First-principles data

PBEsol gives SrPdBr6 in No. 148 (remark: without LO-TO splitting) a highest optical phonon frequency at Γ of 248 1/cm. HSE06 gives CaCd2Zn2Te5 in No. 160 (+1.5% [0001] uniaxial strain, lateral dimensions fixed) (remark: without LO-TO splitting) a highest optical phonon frequency at Γ of 224 1/cm. PET-OMAD-S (machine-learned potential) predicts that stannite-type AZTS (remark: without LO-TO splitting) has a highest optical phonon frequency at Γ of 329 1/cm. r2SCAN predicts that CdBeZn2S4 in No. 156 (lattice fixed to that of MgBeZn2S4) (remark: without LO-TO splitting) has a highest optical phonon frequency at Γ of 610 1/cm. r2SCAN predicts that Cu3Ir in No. 139 (remark: without LO-TO splitting) has a highest optical phonon frequency at Γ of 241 1/cm. PET-MAD-S 1.6 (machine-learned potential) predicts that MgAg2SiTe4 in No. 82 (remark: without LO-TO splitting) has a highest optical phonon frequency at Γ of 331 1/cm. EAM (force field) predicts that TiPd7 in Fm-3m (+3% biaxial strain in the (001) plane) (remark: without LO-TO splitting) has a highest optical phonon frequency at Γ of 268 1/cm. PET-OMat-S (machine-learned potential) predicts that Ir2Cu2Pt in No. 12 (remark: without LO-TO splitting) has a highest optical phonon frequency at Γ of 233 1/cm. PET-OMat-S (machine-learned potential) predicts that NaLiSe in No. 129 (remark: without LO-TO splitting) has a highest optical phonon frequency at Γ of 391 1/cm. r2SCAN gives K2HfWO6 in No. 225 (remark: without LO-TO splitting) a highest optical phonon frequency at Γ of 926 1/cm. r2SCAN gives Sr4As2ClBr in No. 10 ((100) in-plane biaxial strain of +1%) (remark: without LO-TO splitting) a highest optical phonon frequency at Γ of 175 1/cm. r2SCAN predicts that LaLu3N2Se2F2 in No. 8 (under biaxial strain of +1% in the (010) plane, other dimensions fixed) (remark: without LO-TO splitting) has a highest optical phonon frequency at Γ of 591 1/cm. PET-MAD-S 1.6 (machine-learned potential) predicts that Mg3Pt3Ge in No. 166 (remark: without LO-TO splitting) has a highest optical phonon frequency at Γ of 347 1/cm. r2SCAN gives Pb3Sn3Se2Te4 in No. 12 ((010) in-plane biaxial strain of -3%) (remark: doubtful: differences from other cells or methods may come from unequal k-meshes, smearings or other settings; without LO-TO splitting) a highest optical phonon frequency at Γ of 132 1/cm. HSE06 predicts that molybdenum dinitride in No. 227 (remark: without LO-TO splitting) has a highest optical phonon frequency at Γ of 1221 1/cm. PBEsol predicts that CdHgBi2As2 in No. 6 (remark: without LO-TO splitting) has a highest optical phonon frequency at Γ of 156 1/cm.